Simulation summary

When Y2Pd6B [Fm-3m] is calculated with DFT-r2SCAN, the a-axis lattice constant is 8.352 Å.
When substitutional iridium (IrGe) (site 2 of 2) in 4H-Ge [P6<sub>3</sub>/mmc] (1-in-32 replacement) is calculated with DFT-r2SCAN (remark: doubtful), the total magnetization of the cell is 0.222 μB and the maximum local spin moment is 0.045 μB.
We ran MACE-MPA-0 (machine-learned potential) on Y<sub>2</sub>C (001) [Fd-3m] (12.8 Å thick layer) and found that its surface energy per unit area is 0.87 J m-2.
We ran DFT-HSE06 on a neutral zirconium-on-tellurium antisite defect (ZrTe) in a sheet of ZrTe (periodic cell with 36 atoms) (remark: doubtful) and found that its theoretical energy gap between occupied and unoccupied states is 0.191 eV and its total magnetization of the cell is 2 μB.
When Br substituting for I (site 2 of 2) in a sheet of Bi2STeI2 (1 in 12) is calculated with DFT-HSE06 (remark: doubtful: it includes the strain energy of another functional's geometry), the substitution energy E<sub>sub</sub> is -0.30 eV.
We ran DFT (LDA) on a neutral missing zirconium atom (VZr) (14-fold site) in ZnZr<sub>3</sub>N [Cmcm] (periodic cell with 30 atoms) and found that its electronic DOS in a window of about ±0.4 eV centered on the Fermi energy is 0.724 states/eV per atom.
We ran MACE-MPA-0 (machine-learned potential) on SnFe<sub>10</sub>Si [C2/m] and found that its volume is 12.3 Å^3/atom.
When a neutral S vacancy (site 1 of 7) in W3VS7Se [Pm] (24-atom cell) is calculated with r2SCAN+D3(BJ), the electronic DOS in a window of about ±0.4 eV centered on the Fermi energy is 0.204 states/eV per atom, the spin polarization near the Fermi level is -16.63 %, the total magnetization of the cell is 1.538 μB and the maximum local spin moment is 0.904 μB.